First-principles data

An In atom (in ClIn; bonded to Cl, and to 3 Cu of the surface) of reacted InCl3 (split into ClIn (on Cu) and 2 × Cl (on Cu)) on bare Cu(111) (coverage 1.14 per nm²) was studied in PBEsol ΔSCF on r²SCAN+rVV10 geometries (remark: not checked against measurements; other products may be lower), where its In 3d5/2 CLS relative to In coordinated to 3 Cl in an isolated InCl3 molecule, with the pre-adsorption surface work function added equals -3.93 eV.
the Ti(NH3)Br2 adsorbate on the N/Ti-terminated TiN(100) facet was studied in rev-vdW-DF2, where its total net Bader charge summed over the adsorbate atoms equals 0.04 e, its ΔΦ_ads at an area of 1.07 nm² per adsorbate equals -0.05 eV and its top harmonic vibrational frequency of the adsorbed species equals 3454 cm-1.
Within transition-state theory on HSE06-D3(BJ)//r²SCAN+rVV10, the reaction O-H* + Ru(tmm)(CO)3 → O-Ru(CO)3(tmm·H)* (Ru(tmm)(CO)3 = tricarbonyl(trimethylenemethane)ruthenium) at a full inhibitor layer of acetylacetone (enol) (bound by Hacac + OH* → C5H7O2* + H2O; 3.6 per nm²), less one molecule per cell, on non-crystalline Al2O3 with 7.2 surface OH groups per square nanometer (1.11 nm² periodic slab, gas held at 10 Pa) (remark: not checked against measurements; an unconfirmed saddle; one patch of a glass that a learned potential made; the slab has a lower form; with estimated vibrations) is found to have an Arrhenius activation energy of the reaction from the adsorbed state at 250 °C of 1.91 eV, a log10(k/s⁻¹) from the adsorbed state at 250 °C of -6.4, a lg(k_rev/s⁻¹), T = 250 °C of 3.7 and a base-10 logarithm of the per-site forward rate in s⁻¹ at 250 °C, assuming no reverse reaction of -16.4.
Within r2SCAN meta-GGA, Ca/Ge co-doped rocksalt AlN with 8.33% Ca and 8.33% Ge on the cation sites (zero pressure, one Al40Ca4Ge4N48 SQS) (remark: not checked against measurements) is found to have an a of 4.130 Å.
Within one-shot HSE06 on r²SCAN+rVV10 orbitals and geometries, a slab model of the monoclinic Hf0.5Zr0.5O2 (100) surface (P21/c, free-standing, 6 cation layers) (Hf and Zr ordered on alternate planes, bare slab with its in-plane cell relaxed, areas taken before relaxation) (remark: not checked against measurements; the k-mesh can miss a band edge) is found to have an electron affinity E_vac − EC (bulk EC, avg. of both faces) of 3.12 eV.
Within harmonic transition-state theory on RPBE//rev-vdW-DF2, AlI3(ads) → AlI2(ads) + I(ads) on CoAl(110) with mixed Al/Co termination (remark: a bond is so stretched that an adsorbate may be little more than its pieces; it probably has a faster way to split) is found to have a log10(k_rev/s⁻¹) at 300 °C, per site at unit coverages of 6.2.
Within harmonic transition-state theory on optB88-vdW//rev-vdW-DF2, the elementary step CH3CHC(O)CHCHCHCH* + O* → CH3CHC(O)CHCHCHC* + OH* on Rh(111) (remark: the same calculation in rev-vdW-DF2 missed its lab check on barriers) is found to have a log10 of the forward rate constant in s⁻¹ at 200 °C, per site at unit coverages of 0.7, a log10 of the forward rate constant in s⁻¹ at 300 °C, per site at unit coverages of 3.0, a log10 of the forward rate constant in s⁻¹ at 400 °C, per site at unit coverages of 4.6 and a log10(k_rev/s⁻¹) at 300 °C, per site at unit coverages of 4.1.
tetragonal (P4mm) KNbO3(001) sandwiched between NbO2-terminated SrNbO3(001) electrodes under short-circuit conditions (17 cation planes thick, ending in KO, cubic perovskite SrNbO3 strained to fit the film, abrupt single-domain model, polarity named as it started) was studied in r²SCAN+rVV10 (remark: not checked against measurements; the film lost most of its polarization as it relaxed; sensitive to the k-mesh; carriers spilled into the film in r2SCAN+rVV10, so barriers and fields reflect a pinned band edge, not the interface; rough, as the potential in the film isn't linear), where its out-of-plane electric field Ez inside the film (negative if antiparallel to P) equals 0.0 MV/cm.
the formation of NH* and adsorbed atomic carbon from CNH* on silicon-terminated PtSi(011) in the b < a < c cell setting was studied in RPBE//rev-vdW-DF2 (remark: not checked against measurements; the surface itself rearranges), where its reaction energy with each species adsorbed separately equals 1.10 eV.
NH3 adsorbed on Ru(0001) precovered with 1.3 chd per nm² (1.59 nm² cell, chd: 1,3-cyclohexadiene) was studied in r²SCAN+rVV10//rev-vdW-DF2 (remark: the same calculation in rev-vdW-DF2 missed its lab check on clean surfaces; the search may have missed a lower arrangement of the layer; the clean surface's cell may differ in width), where its change in adsorbate binding energy from the clean surface (positive = weakened, negative = strengthened) equals 0.19 eV.
free-standing GaSe monolayer with an Au adatom was studied in rev-vdW-DF2, where its stable charge state at midgap Fermi level equals 0.00 e.
the gas-phase reaction AlH2(OEt) → AlH3 + MeCHO was studied in ωB97M-V//PBE0-D3(BJ) (remark: not checked against measurements), where its ΔH_rxn at 298 K equals 199.3 kJ/mol, its Gibbs free energy change of the reaction at 298 K and 1 bar equals 157 kJ/mol, its Gibbs free energy change of the reaction at 500 K and 1 bar equals 128 kJ/mol and its Gibbs free energy change of the reaction at 700 K and 1 bar equals 99 kJ/mol.
amorphous indium gallium zinc oxide (In:Ga:Zn = 1:2:1 in atomic ratio) with interstitial fluorine (site occupied as fluoride at defect charge -1, F shared by two Ga cations 1.94 and 2.03 Å away, electron chemical potential at the CBM, ½F2 reference state) was studied in r2SCAN meta-GGA (remark: a learned potential made the glass; not checked against measurements; one site in one model), where its formation energy at charge -1 equals -3.66 eV.
Within r2SCAN meta-GGA, an O atom (neighbours Zn at 1.89 Å (which has 3 O), Zn at 2.00 Å (4 O), In at 2.11 Å (5 O), In at 2.26 Å (6 O); 2.7 Å from the defect) at an O vacancy holding one H (charge +1; as H on metal; the missing O was bonded to 2 In and 2 Zn; nearest metals Zn at 2.0 Å, In at 2.2 Å, In at 2.2 Å, Zn at 2.5 Å and Zn at 3.5 Å) in non-crystalline In–Ga–Zn oxide with [In]:[Ga]:[Zn] = 2:1:1 (remark: such values missed their lab check; a learned potential made the glass) is found to have a ¹⁷O QCC (C_Q) of 2.09 MHz and a η (EFG) of 0.54.
O-vacancy defect near the interface of an amorphous Al2O3 film on amorphous InGaZnO4 (3.1 Å from interface 2 in a-Al2O3, coordinated by 3 Al) was studied in HSE06 hybrid DFT (remark: one site in one model; not converged with the cell's size; a lower structure may be missing; this method missed its lab check), where its disproportionation energy U_eff for 2 D^q → D^(q+1) + D^(q−1), q = +1 equals -0.66 eV.
Within r²SCAN-D4//ωB97X-D3(BJ), the gas-phase dissociative electron attachment e⁻ + AlCl2 → AlCl + Cl⁻ (remark: not checked against measurements) is found to have a thermochemical threshold Eth(0 K) of -0.24 eV.
Within LC-ωPBE-D3(BJ)/SMD//B3LYP-D4, the aqueous GeF3-OGe(OH)3 + H3PO4 reaction (Ge–O cleavage, GeO2 cluster model) (plus 3 explicit H2O, etchant conc. 1 M, proceeding associatively) (remark: this method missed its lab check) is found to have a Gibbs free energy barrier at 25 °C (largest rise from the reactants or any preceding minimum) of 49.0 kJ/mol and a log10 of the pseudo-first-order Eyring rate constant per bond in s⁻¹ at 25 °C and 1 mol/L etchant of 4.2.
the gas-phase dissociative electron attachment e⁻ + FeCpCl(CO) → FeCl(CO)⁻ + Cp was studied in PBE0-D3(BJ)//ωB97X-D3(BJ) (remark: not checked against measurements; a ground state's spin is unsure), where its thermochemical threshold Eth(0 K) equals 1.01 eV.
Within r²SCAN-D4//ωB97X-D3(BJ), the gas-phase dissociative electron attachment e⁻ + CoCl(OH) → CoCl + OH⁻ (remark: not checked against measurements) is found to have a thermochemical threshold Eth(0 K) of 2.56 eV.
Within optB88-vdW//rev-vdW-DF2, the elementary step CH2C(CH)CH2* + * → CH2C(C)CH2* + H* on θ-CuAl2(001) with Al termination (remark: not checked against measurements; the surface itself rearranges) is found to have a reaction energy with each species adsorbed separately of 0.41 eV.
Within HSE06 on r²SCAN geometries, an added Cu atom in a-ZnSnO3 (ground-state site in each structural model, averaged over models) (remark: not checked against measurements; a learned potential made the glass) is found to have a trap level Et − Ev (2+/+) of 2.02 eV.
Within r²SCAN-D4/SMD//B3LYP-D4 with no outer waters and a literature proton hydration energy, the dissociation C2H3N3 ⇌ C2H2N3⁻ + H⁺ in water (ligand, in any protonation state: 1,2,3-triazole) (remark: the same calculation in ωB97M-V/SMD missed its lab check; the method's mean absolute error on like measurements is 3.4 log units) is found to have a negative base-10 logarithm of the acid dissociation constant at 25 °C of 13.7.
A C atom (in C6H18HfN3; bonded to 3 H and N; one of 6 alike) of the adsorbed product of the step O-H* + HfCp(NMe2)3 → O-Hf(NMe2)3* + CpH on α-cristobalite SiO2(101) with 4.9 single silanols per nm² (coverage 0.61 per nm²) was studied in r²SCAN ΔSCF on r²SCAN+rVV10 geometries (remark: its lab check passed, but had no case like this; the product may have lower forms), where its C 1s core ionization energy (relative to the vacuum level of the surface with no adsorbate, calibrated using one experimental peak) equals 290.79 eV.
The reaction O-H* + Ru(C6H6)(chd) → O-Ru(C6H6)(chd·H)* (Ru(C6H6)(chd) = (benzene)(1,3-cyclohexadiene)ruthenium) on non-crystalline Ta2O5 with 4.7 surface OH groups per square nanometer (1.27 nm² supercell) was studied in HSE06-D3(BJ)//r²SCAN+rVV10 (remark: r2SCAN+rVV10 missed its lab check on barriers; a lower path may exist; one patch of a glass that a learned potential made; the slab has a lower form), where its activation barrier relative to the adsorbed state equals 0.72 eV and its apparent barrier (transition state vs. separated reactants) equals -0.77 eV.